First-principles data

## Si at the Σ11 (113)[1-10] symmetric tilt grain boundary in bcc W, substituting for W, 3.0 solute atoms per nm²
PBEsol + SOC + Landauer transport results
remark: the same calculation in r2SCAN missed its lab check on pure metals' clean boundaries; the functionals differ widely on the added resistance; may not be converged
specific resistance added to the clean boundary's: 0.25 fΩ m²
specific resistance: 1.78 fΩ m²
mean electron reflection probability: 58.7 %
Landauer conductance per area: 0.3305 ×10¹⁵ S/m²

## F solute at the Σ9 (114)[1-10] STGB in fcc Rh, substituting for Rh, 3.26 solute atoms per nm²
LAK + Landauer transport results
remark: the same calculation in r2SCAN missed its lab check on pure metals' clean boundaries; the solute changed the boundary's structure; may not be converged
specific resistance added to the clean boundary's: 0.098 fΩ m²
specific resistance: 0.498 fΩ m²
mean electron reflection probability: 54.3 %
Landauer conductance per area: 1.092 ×10¹⁵ S/m²

## copper replacing aluminum at a Σ5 (210)[001] symmetrical tilt boundary in CsCl-structured NiAl, 1.36 solute atoms per nm²
r2SCAN + Landauer transport results
remark: this method missed its lab check on pure metals' clean boundaries; may not be converged
specific resistance added to the clean boundary's: 0.039 fΩ m²
specific resistance: 0.856 fΩ m²
mean electron reflection probability: 46.6 %
Landauer conductance per area: 0.5438 ×10¹⁵ S/m²

## Al solute at the Σ9 (114)[1-10] STGB in fcc Ir, substituting for Ir, 0.8 solute atoms per nm²
LAK + Landauer transport results
remark: the same calculation in r2SCAN missed its lab check on pure metals' clean boundaries; a lower structure may exist; may not be converged
specific resistance added to the clean boundary's: 0.031 fΩ m²
specific resistance: 0.600 fΩ m²
mean electron reflection probability: 54.7 %
Landauer conductance per area: 0.9115 ×10¹⁵ S/m²